Simulation summary

With PET-MAD-S 1.6 (machine-learned potential), we obtain for tantalum niobium tungsten sulfide (Ta2NbWS8) (#10) a bulk modulus of 77 GPa.